Simulation summary

## GaN (P63mc) with Sn on 1.39% of the N sites (6.1×10²⁰ cm⁻³), periodic array of neutral dopants, at the undoped r2SCAN lattice, no spin-orbit coupling
TASK on r2SCAN geometries results
remark: not checked against measurements
calculated bandgap shift upon doping, measured between the host-like band edges: 0.090 eV

## F-43m GaSb containing 5.5×10²⁰ cm⁻³ of Y_Ga defects (3.12% of Ga sites), periodic neutral dopants, r2SCAN+rVV10 lattice of the undoped material, dopant site symmetry 3m, SOC not included
DFT-r2SCAN results
remark: the same calculation in HSE06 missed its lab check; another form is close in energy, and other methods may prefer it
calculated bandgap shift upon doping, measured between the host-like band edges: -0.008 eV

## F-43m CdTe containing 9.0×10²⁰ cm⁻³ of I_Te defects (6.25% of Te sites), regular array of uncharged dopant atoms, r2SCAN+rVV10-optimized cell of the undoped host, spin-orbit effects omitted
LAK on r2SCAN geometries results
remark: the same calculation in HSE06 missed its lab check
calculated bandgap shift upon doping, measured between the host-like band edges: 0.006 eV

## Zn-doped BAs (F-43m, 5.7×10²⁰ cm⁻³, 1.56% of B sites substituted), periodic array of neutral dopants, at the undoped r2SCAN lattice, no spin-orbit coupling
DFT-r2SCAN results
remark: the same calculation in HSE06 missed its lab check
calculated bandgap shift upon doping, measured between the host-like band edges: -0.132 eV

## rhombohedral (R3m) InGaZnO4 in which 6.25% of the Zn is replaced by B ([B] = 7.7×10²⁰ cm⁻³), Ga and Zn ordered into separate layers, periodic C_1h impurity centers in the neutral charge state, lattice vectors from r2SCAN before doping, SOC off
DFT-r2SCAN results
remark: the same calculation in HSE06 missed its lab check; another form is close in energy, and other methods may prefer it
calculated bandgap shift upon doping, measured between the host-like band edges: -0.016 eV